With r²SCAN with HSE06 band edges + a polaron self-interaction correction, we obtain for the point defect Sr_In in bixbyite In2O3 (Ia-3) (Wyckoff 8a site with 6 O neighbours, mean distance 2.18 Å, under the most favourable growth conditions, Δμ_Sr = -5.3 eV and Δμ_In = -2.98 eV relative to the elemental phases) (remark: not checked against measurements) a formation energy at the VBM for charge state 0 of 2.70 eV.
With r²SCAN with HSE06 band edges, we obtain for the point defect S_O in B-Ta2O5 (C2/c) (Wyckoff 4e, CN = 2 (Ta), ⟨d⟩ = 1.91 Å, best-case growth for incorporation, μ − μ(element) = -0.18 eV for S and -3.04 eV for O) (remark: an unsure finite-size correction; not checked against measurements) a formation energy at the VBM for charge state +6 of -11.23 eV.
Calculations on Ta on B's site in Al7BN8 (Cm) (an ordered alloy, with the pure elements as reservoirs) with HSE (remark: a hybrid suits this metal reservoir poorly; not checked against measurements) yield a formation energy at the VBM for charge state -2 of 10.81 eV.
With r²SCAN+rVV10 with HSE06 band edges, we obtain for the point defect B_i in 2H-WSe2 (under the most favourable growth conditions for the dopant, Δμ_B = -0.1 eV relative to the elemental phase) (remark: a lower state may be missing; not checked against measurements) a formation energy at the VBM for charge state +3 of 3.33 eV, a formation energy at the VBM for charge state +2 of 3.31 eV, a formation energy at the VBM for charge state +1 of 2.55 eV, a formation energy at the VBM for charge state 0 of 3.14 eV, a formation energy at the VBM for charge state -1 of 3.96 eV and a defect formation energy at mid-gap of 3.14 eV.
Calculations on the point defect O_Ge in ordered Ge0.25Si0.75 (P-4m2) (ordered alloy, at the chemical-potential limit that minimizes the defect formation energy, μ_O = -4.53 eV and μ_Ge = 0 eV referenced to the elements) with r²SCAN with HSE06 band edges (remark: not checked against measurements) yield a formation energy at the VBM for charge state 0 of 3.79 eV, a formation energy at the VBM for charge state -1 of 4.60 eV and a defect formation energy at mid-gap of 3.79 eV.
Calculations on the point defect H_i in wurtzite BeO (under the most favourable growth conditions for the dopant, Δμ_H = -0.71 eV relative to the elemental phase) with r²SCAN with HSE06 band edges (remark: not checked against measurements) yield a formation energy at the VBM for charge state +1 of -1.29 eV, a formation energy at the VBM for charge state 0 of 4.86 eV, a formation energy at the VBM for charge state -1 of 9.79 eV and a defect formation energy at mid-gap of 3.50 eV.
With r²SCAN with HSE06 band edges + a polaron self-interaction correction, we obtain for Zn on Ga's site in alpha-Ga2O3 (R-3c) (in the growth that favours it most, with chemical potentials relative to the elements of -2.65 eV for Zn and -3.53 eV for Ga) (remark: not checked against measurements) a formation energy at the VBM for charge state 0 of 2.19 eV.
With r²SCAN with HSE06 band edges + a hydrogenic model with r²SCAN's band mass, we obtain for the point defect K_Ge in zinc-blende Ge0.5Si0.5 (best-case growth conditions for incorporation, μ_K = -0.58 eV and μ_Ge = 0 eV with the elemental standard states as zero) (remark: not converged with the cell's size; not checked against measurements) a formation energy at the VBM for charge state 0 of 5.85 eV.
With r²SCAN with HSE06 band edges, we obtain for the point defect Ru_In in InN (μ_Ru = -0.97 eV and μ_In = 0 eV, referenced to the elements) (remark: an unsure finite-size correction; not checked against measurements) a formation energy at the VBM for charge state +3 of 0.58 eV and a formation energy at the VBM for charge state +2 of 1.10 eV.
Calculations on the point defect H_N in AlN (best-case growth conditions for incorporation, μ_H = -0.71 eV and μ_N = -3.26 eV with the elemental standard states as zero) with r²SCAN with HSE06 band edges (remark: an unsure finite-size correction; not checked against measurements) yield a formation energy at the VBM for charge state -3 of 19.76 eV.
With r²SCAN with HSE06 band edges, we obtain for the point defect Al_Si in β-Si3N4 (best-case growth conditions for incorporation, μ_Al = -2.23 eV and μ_Si = -1.6 eV with the elemental standard states as zero) (remark: not checked against measurements) a formation energy at the VBM for charge state 0 of 2.04 eV, a formation energy at the VBM for charge state -1 of 2.91 eV and a defect formation energy at mid-gap of 0.02 eV.
Calculations on Ni on In's site in In3AlAs4 (P-43m) (an ordered alloy, in the growth that favours it most, with chemical potentials relative to the elements of -0.38 eV for Ni and -0.47 eV for In) with r²SCAN+rVV10 with HSE06 band edges (remark: the defect may not keep this charge in a larger cell; not checked against measurements) yield a formation energy at the VBM for charge state +1 of 1.77 eV.
With r²SCAN+rVV10 with HSE06 band edges, we obtain for the point defect W_i in ZnTe (under the most favourable growth conditions for the dopant, Δμ_W = 0 eV relative to the elemental phase) (remark: a lower state may be missing; an unsure finite-size correction; not checked against measurements) a formation energy at the VBM for charge state +3 of 3.26 eV.
Calculations on the point defect F_As in zinc-blende BAs (best-case growth conditions for incorporation, μ_F = -3.92 eV and μ_As = 0 eV with the elemental standard states as zero) with r²SCAN with HSE06 band edges (remark: the defect may not keep this charge in a larger cell; not checked against measurements) yield a formation energy at the VBM for charge state -2 of 9.17 eV.
Calculations on the point defect Cr_i in InP (under the most favourable growth conditions for the dopant, Δμ_Cr = -0.4 eV relative to the elemental phase) with r²SCAN+rVV10 with HSE06 band edges (remark: a lower state may be missing; the defect may not keep this charge in a larger cell; an unsure finite-size correction; not checked against measurements) yield a formation energy at the VBM for charge state +3 of 0.95 eV.
With HSE, we obtain for the point defect Na_C in 3C-SiC (F-43m) (chemical potentials referenced to the elemental phases) (remark: not converged with the cell's size; not checked against measurements) a formation energy at the VBM for charge state +1 of 7.59 eV.
With r²SCAN with HSE06 band edges, we obtain for P on O's site in rhombohedral YOF (R-3m) (in the growth that favours it most, with chemical potentials relative to the elements of -0.05 eV for P and -4.14 eV for O) (remark: an unsure finite-size correction; not checked against measurements) a formation energy at the VBM for charge state +5 of -9.73 eV, a formation energy at the VBM for charge state +4 of -6.59 eV and a formation energy at the VBM for charge state +3 of -4.43 eV.
With r²SCAN with HSE06 band edges, we obtain for the point defect C_O in sapphire (Al2O3) (best-case growth conditions for incorporation, μ_C = 0 eV and μ_O = -5.24 eV with the elemental standard states as zero) (remark: not checked against measurements) a formation energy at the VBM for charge state +2 of -0.74 eV, a formation energy at the VBM for charge state +1 of 1.95 eV, a formation energy at the VBM for charge state 0 of 4.67 eV, a formation energy at the VBM for charge state -1 of 8.60 eV, a formation energy at the VBM for charge state -2 of 14.44 eV and a defect formation energy at mid-gap of 4.54 eV.
Calculations on the point defect Ti_Mo in 2H-MoS2 (best-case growth conditions for incorporation, μ_Ti = -3.15 eV and μ_Mo = -1.56 eV with the elemental standard states as zero) with r²SCAN+rVV10 with HSE06 band edges (remark: the defect may not keep this charge in a larger cell; not checked against measurements) yield a formation energy at the VBM for charge state +1 of 1.74 eV.
Calculations on the point defect Hf_Ge in α-quartz GeO2 (P3_121) (best-case growth conditions for incorporation, μ_Hf = -6.41 eV and μ_Ge = 0 eV with the elemental standard states as zero) with r²SCAN with HSE06 band edges (remark: an unsure finite-size correction; not checked against measurements) yield a formation energy at the VBM for charge state +4 of -0.35 eV.
With HSE, we obtain for the point defect C_i in GaN (chemical potentials referenced to the elemental phases) (remark: a lower state may be missing; not checked against measurements) a formation energy at the VBM for charge state -1 of 8.96 eV.
With r²SCAN+rVV10 with HSE06 band edges, we obtain for the point defect F_i in ordered InAs0.25P0.75 (P-43m) (ordered phase of the alloy, optimal growth conditions for incorporation, F chemical potential -3.55 eV relative to its elemental reference) (remark: a lower state may be missing; not checked against measurements) a formation energy at the VBM for charge state +1 of 1.31 eV, a formation energy at the VBM for charge state -1 of 1.33 eV and a defect formation energy at mid-gap of 0.76 eV.
With r²SCAN with HSE06 band edges, we obtain for the point defect Cl_i in ZnO (under the most favourable growth conditions for the dopant, Δμ_Cl = -1.2 eV relative to the elemental phase) (remark: a lower state may be missing; not checked against measurements) a formation energy at the VBM for charge state +1 of 2.77 eV, a formation energy at the VBM for charge state 0 of 4.60 eV, a formation energy at the VBM for charge state -1 of 6.59 eV and a defect formation energy at mid-gap of 4.05 eV.
With r²SCAN with HSE06 band edges + a polaron self-interaction correction, we obtain for the point defect Y_Ti in cubic perovskite SrTiO3 (best-case growth conditions for incorporation, μ_Y = -8.04 eV and μ_Ti = -8.87 eV with the elemental standard states as zero) (remark: not checked against measurements) a formation energy at the VBM for charge state 0 of 2.52 eV.
Calculations on Ru on Ti's site in anatase TiO2 (I41/amd) (with the pure elements as reservoirs) with HSE (remark: a hybrid suits this metal reservoir poorly; not checked against measurements) yield a formation energy at the VBM for charge state 0 of 7.28 eV, a formation energy at the VBM for charge state -1 of 10.32 eV and a formation energy at the VBM for charge state -2 of 14.00 eV.
Calculations on the point defect N_i in AlAs (under the most favourable growth conditions for the dopant, Δμ_N = -2.01 eV relative to the elemental phase) with r²SCAN with HSE06 band edges (remark: a lower state may be missing; not checked against measurements) yield a formation energy at the VBM for charge state +1 of 3.58 eV, a formation energy at the VBM for charge state 0 of 3.90 eV, a formation energy at the VBM for charge state -1 of 5.13 eV, a formation energy at the VBM for charge state -3 of 8.51 eV and a defect formation energy at mid-gap of 3.90 eV.
Calculations on the point defect P_i in GeAsSe (Pnna) (under the most favourable growth conditions for the dopant, Δμ_P = 0 eV relative to the elemental phase) with r²SCAN+rVV10 with HSE06 band edges (remark: a lower state may be missing; the guest may have taken a host atom's site; not checked against measurements) yield a formation energy at the VBM for charge state +3 of 0.42 eV and a formation energy at the VBM for charge state +2 of 0.55 eV.
Calculations on the point defect Sr_B in h-BN (best-case growth conditions for incorporation, μ_Sr = -1.39 eV and μ_B = -1.77 eV with the elemental standard states as zero) with r²SCAN+rVV10 with HSE06 band edges (remark: not converged with the cell's size; not checked against measurements) yield a formation energy at the VBM for charge state +1 of 4.36 eV, a formation energy at the VBM for charge state 0 of 5.91 eV, a formation energy at the VBM for charge state -1 of 8.34 eV, a formation energy at the VBM for charge state -2 of 14.25 eV and a defect formation energy at mid-gap of 5.58 eV.
With r²SCAN with HSE06 band edges, we obtain for interstitial H in ZrSiO4 (I41/amd) (in the growth that favours it most, with chemical potentials relative to the elements of -0.71 eV for H) (remark: a lower state may be missing; not checked against measurements) a formation energy at the VBM for charge state +1 of -1.91 eV, a formation energy at the VBM for charge state -1 of 7.35 eV and a defect formation energy at mid-gap of 1.31 eV.
With r²SCAN with HSE06 band edges, we obtain for the point defect P_La in hexagonal La2O3 (best-case growth conditions for incorporation, μ_P = -0.6 eV and μ_La = -3.03 eV with the elemental standard states as zero) (remark: not checked against measurements) a formation energy at the VBM for charge state +2 of -4.59 eV, a formation energy at the VBM for charge state 0 of 2.81 eV and a defect formation energy at mid-gap of 0.69 eV.
Calculations on the point defect In_C in C (Fd-3m) (best-case growth conditions for incorporation, μ_In = 0 eV and μ_C = 0.12 eV with the elemental standard states as zero) with r²SCAN with HSE06 band edges (remark: not converged with the cell's size; an unsure finite-size correction; not checked against measurements) yield a formation energy at the VBM for charge state +2 of 14.30 eV.
Calculations on the point defect Sn_Zr in t-ZrO2 (best-case growth conditions for incorporation, μ_Sn = 0 eV and μ_Zr = -5.55 eV with the elemental standard states as zero) with r²SCAN with HSE06 band edges (remark: not checked against measurements) yield a formation energy at the VBM for charge state 0 of 0.56 eV, a formation energy at the VBM for charge state -1 of 5.41 eV, a formation energy at the VBM for charge state -2 of 9.53 eV and a defect formation energy at mid-gap of 0.56 eV.